Formula, Symmetry, Case, Theory, Calculated band gap [eV]
CaMg₅Sn₆ intermetallic, -, "(010)-cut slab, ~14 Å slab cut parallel to {110} of the tetragonal parent structure, with Li occupying the outermost Mg sites", DFT (r2SCAN), 0.00
monoclinic NaAlSe₂ (sodium aluminum selenide), "C2/c, #15", "(0 1 0) facet, 8.8 Å thick film", HSEsol, 3.73